First-principles data

Cd₂Cs₂OSe₂ [C2/m] was studied in HSE, where its calculated band gap Eg equals 2.51 eV.
GaInPSb [P3m1] (+2.25% shear strain between [0001] and [1-100]) was studied in HSE, where its calculated band gap Eg equals 0.55 eV.